Relaxed structures from a DFT study of interstitial Ti at the 30° Shockley partial in Ge (Fd-3m)

They can include metastable forms and reference structures, such as a clean host or a free molecule. Learned potentials proposed many of the starting structures, and made any amorphous part.

The defect in the dipole's cell (Ge576Ti, charge +2, net moment 0.6 μB), relaxed in r2SCAN:
577
Lattice="21.4749 -19.7064 0.976 20.3655 19.7064 -0.8394 0 0 16.0607" pbc="T T T"
Ge 12.512 9.417 -0.346
Ge 28.77 10.254 -0.278
Ge 17.222 6.146 -0.17
Ge 26.494 6.962 -0.187
Ge 19.523 9.419 -0.156
Ge 26.471 9.413 -0.198
Ge 14.847 10.242 -0.232
Ge 14.871 12.718 -0.218
Ge 21.941 2.863 -0.055
Ge 17.278 3.687 -0.098
Ge 24.245 3.687 -0.079
Ge 24.188 6.142 -0.137
Ge 19.544 6.959 -0.139
Ge 21.843 10.234 -0.15
Ge 21.85 12.694 -0.119
Ge 17.212 13.526 -0.139
Ge 24.165 13.513 -0.146
Ge 17.276 15.991 -0.059
Ge 24.204 15.971 -0.076
Ge 19.619 16.816 -0.028
Ge 19.745 -0.414 0.084
Ge 15.198 0.406 0.071
Ge 22.045 0.407 0.062
Ge 12.933 -0.427 0.153
Ge 12.966 -2.897 0.287
Ge 26.868 -2.857 0.283
Ge 29.32 -6.954 0.422
Ge 10.744 -6.298 0.463
Ge 31.664 -6.12 0.518
Ge 10.736 -3.892 0.459
Ge 31.66 -3.626 0.458
Ge 8.407 -7.02 0.585
Ge 6.14 -2.894 0.701
Ge 34.042 -2.791 0.809
Ge 6.206 -0.409 0.877
Ge 3.95 0.431 0.979
Ge 41.307 -0.42 1.118
Ge 39.03 0.437 1.185
Ge 4.236 2.888 1.208
Ge 34.263 -0.323 1.347
Ge 6.604 3.688 1.282
Ge 6.649 6.155 1.369
Ge 34.559 3.833 1.552
Ge 34.58 6.258 1.575
Ge 8.997 6.938 1.577
Ge 11.345 10.262 1.633
Ge 32.263 3.025 1.743
Ge 13.711 6.135 1.741
Ge 29.957 7.015 1.682
Ge 29.942 9.454 1.701
Ge 9.6 -0.651 1.793
Ge 11.435 2.81 1.752
Ge 13.755 3.67 1.829
Ge 27.668 6.154 1.808
Ge 16.038 6.961 1.819
Ge 16.025 9.428 1.791
Ge 18.354 10.24 1.845
Ge 25.312 10.226 1.818
Ge 25.311 12.678 1.843
Ge 18.457 2.864 1.934
Ge 25.416 2.87 1.93
Ge 20.77 3.682 1.941
Ge 27.712 3.698 1.867
Ge 20.712 6.139 1.879
Ge 23.025 6.956 1.871
Ge 23.001 9.411 1.855
Ge 18.369 12.704 1.874
Ge 20.697 13.519 1.895
Ge 30.1 -0.381 2.034
Ge 25.547 0.414 2.027
Ge 20.751 15.979 1.973
Ge 23.074 16.808 1.954
Ge 16.285 -0.417 2.132
Ge 23.248 -0.414 2.061
Ge 11.749 0.385 2.134
Ge 18.586 0.409 2.089
Ge 18.782 -16.797 2.212
Ge 21.101 -15.975 2.183
Ge 21.059 -3.685 2.209
Ge 16.417 -2.873 2.224
Ge 23.37 -2.869 2.213
Ge 21.146 -13.516 2.258
Ge 16.532 -12.667 2.323
Ge 23.471 -12.703 2.269
Ge 16.527 -10.219 2.344
Ge 23.482 -10.241 2.3
Ge 18.839 -9.409 2.3
Ge 25.811 -9.432 2.344
Ge 18.81 -6.955 2.284
Ge 25.794 -6.967 2.321
Ge 21.123 -6.142 2.27
Ge 14.123 -3.706 2.292
Ge 28.084 -3.684 2.314
Ge 14.169 -6.16 2.35
Ge 28.123 -6.149 2.401
Ge 9.579 -3.007 2.434
Ge 30.402 -2.808 2.384
Ge 32.242 0.67 2.382
Ge 30.491 -10.283 2.506
Ge 11.894 -9.453 2.466
Ge 11.877 -7.015 2.484
Ge 32.842 -6.958 2.566
Ge 7.253 -6.217 2.612
Ge 7.275 -3.778 2.655
Ge 35.184 -6.15 2.752
Ge 35.241 -3.675 2.836
Ge 7.58 0.377 2.802
Ge 37.613 -2.879 2.934
Ge 2.837 -0.425 2.98
Ge 0.556 0.422 3.045
Ge 37.898 -0.423 3.174
Ge 35.639 0.412 3.301
Ge 7.802 2.824 3.272
Ge 35.703 2.902 3.476
Ge 10.175 6.079 3.621
Ge 33.423 7.041 3.597
Ge 10.173 3.583 3.684
Ge 31.098 3.899 3.716
Ge 31.091 6.305 3.707
Ge 12.51 6.934 3.72
Ge 12.514 9.418 3.669
Ge 28.787 10.238 3.74
Ge 17.217 6.139 3.843
Ge 26.506 6.966 3.825
Ge 26.477 9.419 3.816
Ge 14.847 10.245 3.784
Ge 14.868 12.722 3.805
Ge 14.949 2.854 3.88
Ge 28.872 2.896 3.875
Ge 17.272 3.679 3.919
Ge 24.253 3.686 3.935
Ge 24.199 6.142 3.877
Ge 19.539 6.957 3.876
Ge 19.522 9.418 3.856
Ge 21.842 10.235 3.864
Ge 21.856 12.695 3.892
Ge 17.209 13.521 3.885
Ge 24.175 13.513 3.867
Ge 24.225 15.973 3.933
Ge 28.904 0.425 4.011
Ge 21.949 2.866 3.959
Ge 17.266 15.983 3.973
Ge 19.604 16.812 3.994
Ge 19.792 -0.41 4.088
Ge 26.64 -0.412 4.083
Ge 15.075 0.402 4.121
Ge 22.091 0.411 4.067
Ge 22.229 -16.812 4.183
Ge 17.64 -15.968 4.239
Ge 24.566 -15.985 4.2
Ge 17.587 -3.689 4.233
Ge 24.554 -3.695 4.238
Ge 19.888 -2.866 4.203
Ge 12.766 -0.454 4.232
Ge 17.675 -13.511 4.308
Ge 24.623 -13.523 4.28
Ge 19.99 -12.695 4.274
Ge 26.961 -12.715 4.342
Ge 19.994 -10.236 4.303
Ge 22.314 -9.424 4.303
Ge 15.342 -6.962 4.347
Ge 22.289 -6.965 4.286
Ge 24.611 -6.154 4.312
Ge 17.647 -6.143 4.292
Ge 12.968 -2.9 4.31
Ge 26.869 -2.861 4.277
Ge 26.984 -10.245 4.365
Ge 15.366 -9.411 4.361
Ge 29.329 -6.953 4.433
Ge 13.063 -10.24 4.45
Ge 29.323 -9.437 4.484
Ge 10.696 -6.169 4.489
Ge 31.667 -6.1 4.526
Ge 10.679 -3.706 4.493
Ge 31.681 -3.607 4.453
Ge 8.404 -7.02 4.603
Ge 6.184 -2.925 4.706
Ge 34.065 -2.843 4.841
Ge 6.404 -0.459 4.823
Ge 4.103 0.408 4.943
Ge 32.31 0.647 4.948
Ge 41.231 -0.423 5.173
Ge 38.946 0.423 5.249
Ge 4.259 2.877 5.212
Ge 34.445 -0.418 5.274
Ge 6.618 3.678 5.277
Ge 6.657 6.148 5.373
Ge 34.588 3.784 5.504
Ge 32.293 2.998 5.62
Ge 34.593 6.223 5.567
Ge 9.002 6.935 5.587
Ge 11.342 10.263 5.645
Ge 29.941 9.458 5.747
Ge 11.402 2.792 5.781
Ge 13.736 3.65 5.848
Ge 13.7 6.12 5.759
Ge 27.661 6.161 5.834
Ge 16.032 6.946 5.832
Ge 29.952 7.021 5.754
Ge 16.026 9.412 5.799
Ge 25.311 10.222 5.835
Ge 30.265 -0.367 5.932
Ge 18.463 2.867 5.947
Ge 27.705 3.706 5.878
Ge 20.714 6.141 5.892
Ge 23.027 6.955 5.883
Ge 22.999 9.41 5.869
Ge 18.354 10.23 5.86
Ge 18.375 12.693 5.888
Ge 25.305 12.673 5.865
Ge 20.702 13.516 5.907
Ge 25.413 2.87 5.954
Ge 20.774 3.684 5.955
Ge 20.76 15.976 5.98
Ge 23.085 16.808 5.959
Ge 16.325 -0.417 6.1
Ge 23.224 -0.416 6.109
Ge 18.616 0.412 6.074
Ge 25.515 0.414 6.087
Ge 18.758 -16.81 6.23
Ge 21.083 -15.981 6.202
Ge 21.056 -3.689 6.221
Ge 16.422 -2.873 6.233
Ge 23.365 -2.871 6.221
Ge 21.136 -13.521 6.276
Ge 16.533 -12.675 6.328
Ge 23.461 -12.702 6.287
Ge 23.479 -10.24 6.315
Ge 18.836 -9.414 6.315
Ge 18.807 -6.959 6.302
Ge 25.8 -6.963 6.333
Ge 21.119 -6.145 6.286
Ge 14.13 -3.708 6.315
Ge 28.09 -3.668 6.314
Ge 11.574 0.358 6.255
Ge 16.525 -10.226 6.356
Ge 25.81 -9.428 6.36
Ge 14.175 -6.161 6.36
Ge 28.131 -6.139 6.406
Ge 30.42 -2.806 6.371
Ge 30.491 -10.286 6.519
Ge 11.892 -9.45 6.46
Ge 11.881 -7.016 6.451
Ge 32.833 -6.957 6.577
Ge 7.244 -6.223 6.634
Ge 9.546 -2.997 6.583
Ge 7.251 -3.786 6.705
Ge 35.176 -6.165 6.785
Ge 35.225 -3.693 6.857
Ge 2.902 -0.424 6.934
Ge 7.392 0.413 6.925
Ge 37.584 -2.884 6.964
Ge 0.616 0.419 7.011
Ge 37.752 -0.416 7.24
Ge 9.529 -0.645 7.256
Ge 7.765 2.845 7.306
Ge 35.455 0.451 7.375
Ge 35.66 2.919 7.498
Ge 10.165 6.079 7.639
Ge 33.435 7.016 7.598
Ge 10.153 3.587 7.706
Ge 31.161 3.7 7.711
Ge 31.142 6.165 7.712
Ge 12.503 6.93 7.735
Ge 12.51 9.411 7.679
Ge 26.495 6.96 7.847
Ge 26.471 9.412 7.835
Ge 14.852 10.215 7.795
Ge 28.77 10.253 7.759
Ge 14.881 12.679 7.806
Ge 14.963 2.854 7.893
Ge 28.872 2.893 7.882
Ge 17.278 3.688 7.932
Ge 17.222 6.148 7.86
Ge 24.188 6.142 7.896
Ge 19.544 6.96 7.892
Ge 19.522 9.42 7.875
Ge 21.842 10.234 7.881
Ge 21.849 12.694 7.911
Ge 17.214 13.511 7.896
Ge 24.164 13.513 7.885
Ge 29.075 0.445 7.957
Ge 21.944 2.863 7.978
Ge 24.248 3.687 7.953
Ge 17.283 15.974 7.975
Ge 24.202 15.971 7.954
Ge 19.621 16.808 8.002
Ge 19.75 -0.413 8.118
Ge 26.766 -0.413 8.063
Ge 15.198 0.407 8.103
Ge 22.052 0.407 8.097
Ge 22.238 -16.816 8.188
Ge 24.574 -15.99 8.202
Ge 17.582 -3.689 8.25
Ge 24.546 -3.692 8.244
Ge 19.885 -2.869 8.219
Ge 12.932 -0.426 8.184
Ge 17.618 -15.978 8.258
Ge 17.662 -13.518 8.323
Ge 24.626 -13.529 8.287
Ge 19.98 -12.701 8.291
Ge 19.991 -10.242 8.318
Ge 22.31 -9.426 8.318
Ge 22.29 -6.966 8.298
Ge 24.611 -6.153 8.321
Ge 17.637 -6.145 8.308
Ge 12.966 -2.896 8.319
Ge 26.862 -2.869 8.273
Ge 26.965 -12.727 8.35
Ge 26.982 -10.256 8.376
Ge 15.36 -9.423 8.375
Ge 15.331 -6.971 8.365
Ge 29.318 -6.96 8.443
Ge 13.05 -10.242 8.459
Ge 29.319 -9.444 8.496
Ge 10.742 -6.295 8.497
Ge 31.653 -6.106 8.541
Ge 10.736 -3.89 8.492
Ge 31.643 -3.611 8.459
Ge 8.406 -7.021 8.618
Ge 6.138 -2.894 8.731
Ge 34.016 -2.841 8.844
Ge 6.204 -0.409 8.907
Ge 3.946 0.428 9.008
Ge 41.299 -0.426 9.144
Ge 39.017 0.422 9.203
Ge 4.233 2.885 9.237
Ge 6.601 3.684 9.311
Ge 34.286 -0.412 9.392
Ge 6.644 6.149 9.398
Ge 34.571 3.768 9.553
Ge 34.587 6.21 9.588
Ge 8.993 6.93 9.606
Ge 29.962 7.007 9.718
Ge 29.944 9.448 9.735
Ge 11.339 10.249 9.657
Ge 9.598 -0.65 9.824
Ge 11.433 2.811 9.782
Ge 32.269 2.99 9.766
Ge 13.71 6.135 9.771
Ge 27.671 6.153 9.844
Ge 16.026 9.422 9.826
Ge 13.754 3.67 9.859
Ge 27.719 3.696 9.901
Ge 20.711 6.14 9.91
Ge 16.038 6.957 9.852
Ge 23.024 6.956 9.902
Ge 22.999 9.412 9.887
Ge 18.354 10.238 9.879
Ge 25.311 10.227 9.85
Ge 18.37 12.702 9.911
Ge 25.31 12.678 9.874
Ge 20.697 13.519 9.928
Ge 30.106 -0.409 10.048
Ge 18.457 2.865 9.965
Ge 25.423 2.868 9.962
Ge 20.77 3.682 9.972
Ge 20.749 15.979 10.007
Ge 23.072 16.808 9.985
Ge 23.263 -0.415 10.096
Ge 18.586 0.41 10.12
Ge 25.57 0.412 10.058
Ge 18.77 -16.812 10.234
Ge 21.091 -15.984 10.209
Ge 21.06 -3.688 10.236
Ge 23.372 -2.871 10.235
Ge 16.285 -0.417 10.163
Ge 11.747 0.386 10.165
Ge 21.138 -13.525 10.286
Ge 16.528 -12.682 10.348
Ge 23.463 -12.711 10.297
Ge 23.474 -10.25 10.327
Ge 18.836 -9.416 10.328
Ge 18.809 -6.961 10.313
Ge 25.782 -6.979 10.345
Ge 21.123 -6.145 10.298
Ge 14.124 -3.706 10.323
Ge 28.041 -3.702 10.313
Ge 16.418 -2.873 10.255
Ge 16.524 -10.231 10.371
Ge 25.802 -9.443 10.371
Ge 14.169 -6.16 10.381
Ge 28.108 -6.167 10.42
Ge 30.344 -2.847 10.369
Ge 32.267 0.618 10.367
Ge 30.484 -10.293 10.533
Ge 11.894 -9.455 10.495
Ge 11.878 -7.016 10.515
Ge 9.577 -3.005 10.465
Ge 32.824 -6.974 10.586
Ge 7.251 -6.215 10.643
Ge 7.273 -3.776 10.686
Ge 35.187 -6.223 10.778
Ge 35.281 -3.768 10.752
Ge 7.577 0.377 10.832
Ge 37.624 -2.893 10.973
Ge 2.832 -0.426 11.01
Ge 0.547 0.417 11.074
Ge 37.916 -0.434 11.212
Ge 35.658 0.396 11.323
Ge 7.8 2.824 11.302
Ge 35.71 2.89 11.511
Ge 33.434 7.02 11.612
Ge 10.171 3.582 11.715
Ge 31.119 3.87 11.747
Ge 10.173 6.077 11.651
Ge 31.102 6.284 11.737
Ge 12.512 9.415 11.697
Ge 12.509 6.932 11.751
Ge 26.477 9.419 11.847
Ge 14.847 10.236 11.822
Ge 28.786 10.239 11.769
Ge 14.87 12.711 11.847
Ge 14.948 2.855 11.911
Ge 28.885 2.889 11.911
Ge 17.215 6.141 11.878
Ge 24.199 6.141 11.907
Ge 19.538 6.957 11.908
Ge 26.506 6.966 11.857
Ge 19.521 9.417 11.889
Ge 21.841 10.235 11.896
Ge 21.856 12.696 11.924
Ge 17.208 13.522 11.924
Ge 24.174 13.515 11.897
Ge 28.95 0.414 12.036
Ge 21.95 2.865 11.989
Ge 17.27 3.68 11.951
Ge 24.254 3.684 11.964
Ge 17.264 15.986 12.019
Ge 24.224 15.975 11.964
Ge 19.604 16.813 12.03
Ge 19.794 -0.411 12.117
Ge 26.667 -0.411 12.123
Ge 22.093 0.409 12.094
Ge 22.22 -16.817 12.211
Ge 24.558 -15.993 12.229
Ge 19.892 -2.867 12.233
Ge 15.073 0.403 12.151
Ge 17.644 -15.971 12.267
Ge 17.674 -13.513 12.336
Ge 24.613 -13.534 12.309
Ge 19.99 -12.698 12.304
Ge 19.992 -10.238 12.333
Ge 22.312 -9.426 12.332
Ge 22.287 -6.967 12.316
Ge 24.609 -6.158 12.339
Ge 17.648 -6.146 12.32
Ge 17.59 -3.691 12.263
Ge 24.541 -3.699 12.268
Ge 12.968 -2.9 12.34
Ge 26.853 -2.863 12.282
Ge 12.765 -0.453 12.262
Ge 26.949 -12.733 12.371
Ge 26.964 -10.27 12.393
Ge 15.367 -9.416 12.387
Ge 15.342 -6.966 12.376
Ge 31.592 -3.737 12.368
Ge 13.067 -10.256 12.471
Ge 29.299 -9.476 12.513
Ge 29.288 -7.005 12.453
Ge 10.696 -6.169 12.518
Ge 10.679 -3.706 12.522
Ge 8.403 -7.019 12.633
Ge 31.614 -6.191 12.562
Ge 34.038 -2.988 12.668
Ge 6.182 -2.924 12.737
Ge 6.402 -0.458 12.853
Ge 32.378 0.641 12.93
Ge 4.1 0.408 12.973
Ge 41.233 -0.421 13.211
Ge 4.256 2.877 13.241
Ge 38.952 0.433 13.29
Ge 6.617 3.677 13.308
Ge 34.61 -0.315 13.421
Ge 6.654 6.146 13.404
Ge 34.604 3.786 13.546
Ge 34.594 6.226 13.595
Ge 9 6.931 13.618
Ge 32.307 2.986 13.672
Ge 11.341 10.253 13.677
Ge 11.402 2.793 13.812
Ge 13.699 6.122 13.792
Ge 29.955 7.016 13.777
Ge 16.024 9.417 13.84
Ge 29.942 9.455 13.772
Ge 13.736 3.651 13.88
Ge 27.708 3.701 13.908
Ge 20.713 6.14 13.922
Ge 27.663 6.157 13.863
Ge 16.03 6.95 13.868
Ge 23.026 6.955 13.912
Ge 22.999 9.41 13.899
Ge 18.354 10.231 13.893
Ge 25.31 10.224 13.864
Ge 18.376 12.694 13.922
Ge 25.305 12.674 13.895
Ge 20.702 13.518 13.939
Ge 30.302 -0.369 13.996
Ge 18.462 2.866 13.977
Ge 25.414 2.869 13.983
Ge 20.773 3.683 13.983
Ge 20.762 15.978 14.015
Ge 23.086 16.81 13.991
Ge 16.323 -0.418 14.128
Ge 23.224 -0.416 14.136
Ge 18.614 0.411 14.102
Ge 25.516 0.413 14.115
Ge 21.087 -15.976 14.234
Ge 18.763 -16.798 14.262
Ge 21.138 -13.516 14.307
Ge 23.463 -12.701 14.317
Ge 23.477 -10.239 14.346
Ge 18.839 -9.412 14.346
Ge 18.808 -6.958 14.332
Ge 21.121 -6.145 14.317
Ge 14.13 -3.71 14.344
Ge 21.058 -3.688 14.255
Ge 28.007 -3.689 14.348
Ge 16.423 -2.874 14.262
Ge 23.369 -2.871 14.258
Ge 30.36 -2.934 14.339
Ti 32.746 -1.795 14.332
Ge 11.574 0.359 14.286
Ge 16.536 -12.672 14.357
Ge 16.526 -10.223 14.385
Ge 25.808 -9.433 14.39
Ge 25.79 -6.966 14.366
Ge 14.175 -6.163 14.388
Ge 28.127 -6.162 14.436
Ge 30.485 -10.292 14.55
Ge 11.895 -9.457 14.481
Ge 11.882 -7.021 14.477
Ge 32.826 -6.969 14.609
Ge 9.546 -2.997 14.613
Ge 7.244 -6.221 14.663
Ge 7.251 -3.785 14.734
Ge 35.161 -6.147 14.809
Ge 35.222 -3.664 14.847
Ge 37.574 -2.846 14.998
Ge 2.905 -0.423 14.967
Ge 0.622 0.423 15.045
Ge 7.392 0.414 14.956
Ge 9.529 -0.645 15.286
Ge 37.751 -0.376 15.289
Ge 7.765 2.846 15.336
Ge 35.507 0.638 15.481
Ge 35.703 3.06 15.583
Ge 33.434 7.023 15.627
Ge 10.154 3.589 15.738
Ge 31.155 3.705 15.748
Ge 10.166 6.082 15.672
Ge 31.142 6.171 15.738
Ge 12.504 6.934 15.768
Ge 14.963 2.854 15.923
Ge 28.87 2.886 15.91
Ge 29.064 0.433 16.006
Ge 26.751 -0.409 16.098
Ge 22.241 -16.811 16.22
Ge 24.577 -15.987 16.233
Ge 17.663 -15.922 16.297
Ge 24.628 -13.525 16.318
Ge 19.999 -12.677 16.323
Ge 22.295 -6.957 16.332
Ge 17.637 -6.145 16.338
Ge 17.581 -3.689 16.28
Ge 24.55 -3.689 16.288
Ge 19.884 -2.869 16.251
Ge 17.684 -13.476 16.357
Ge 26.968 -12.724 16.382
Ge 26.984 -10.251 16.409
Ge 20.002 -10.223 16.35
Ge 15.36 -9.422 16.405
Ge 22.32 -9.415 16.351
Ge 15.33 -6.971 16.394
Ge 24.617 -6.148 16.359
Ge 13.048 -10.236 16.487
Ge 29.322 -9.44 16.528
